Simulation summary

Task: estimate the DFT (LDA) result for monoclinic PdSe2O5 (No. 15) (biaxial ε∥ = -1%, (010) plane).
Answer: computed min. direct gap 0.594 eV